First-principles data

compound; symmetry; case; expt.; method; result
orthorhombic HgCdSTe; Pmm2, no. 25; -; -; Stillinger-Weber (force field); "shear modulus (Hill average) 21.16 GPa; Young's modulus (Hill average) 55.64 GPa; Poisson's ratio (Hill average) 0.315; longitudinal speed of sound in a polycrystal 3.405 km/s; transverse speed of sound in a polycrystal 1.770 km/s; elastic Debye temperature 191.8 K"
MoSnO4; Cmmm; +1.2% shear strain between [010] and [100]; -; PBEsol; "density of states within about 0.4 eV of the Fermi level 0.437 states/eV per atom; largest spin moment on one atom 1.334 μB"
monoclinic WNbTa₂O₈; C2/m, no. 12; -; -; PBE; volume 11.8 Å³ per atom
orthorhombic NbZr₂C₃; Immm, no. 71; -; -; PBE; energy of formation -0.84 eV per atom
cubic Ru₂MnSi; Fm-3m, no. 225; at the lattice parameters of MnCo₂Si; -; SevenNet-l3i5 (machine-learned potential); lowest optical phonon at the zone centre (negative if imaginary) 254.0 cm⁻¹
tetragonal ditungsten boride (W₂B); I4/mcm, no. 140; ε_biax = -2% in the (001) plane; -; PET-OMat-S (machine-learned potential); "energy relative to the unstrained cell 16.11 meV/atom; mean in-plane stress, positive in tension -10.77 GPa"
rock-salt ZnS; Fm-3m; -; bulk modulus = 85 GPa (high-pressure phase, extrapolated to zero pressure, diamond-anvil powder XRD); SevenNet-l3i5 (machine-learned potential); bulk modulus 88 GPa
monoclinic AlScN₂; C2/m, no. 12; -2% axial strain in the [001] direction; -; PBE; "energy relative to the unstrained cell 4.633 meV/atom; uniaxial stress, positive in tension -7.537 GPa"
B2 TaRu; Pm-3m, no. 221; -; -; LDA; energy of formation -0.24 eV per atom
Ti4Si3Ge; P2/m; +2.4% biaxial strain in the (001) plane, other dimensions held; -; PBEsol; "mean distance to the nearest neighbour 2.630 Å; shortest distance from Ge to its first shell of neighbours 2.678 Å; longest distance from Ge to its first shell of neighbours 3.014 Å"
monoclinic NiPt₃GeSi₃; Pm, no. 6; -; -; PW91; density of states within about 0.2 eV of the Fermi level 0.296 states/eV per atom
cubic PdPtSi; F-43m, no. 216; -1.5% axial strain in the [001] direction; -; rev-vdW-DF2; "density of states within about 0.2 eV of the Fermi level 0.434 states/eV per atom; mean Fermi velocity 6.737 10⁵ m/s; energy relative to the unstrained cell -0.655 meV/atom; uniaxial stress, positive in tension -0.314 GPa"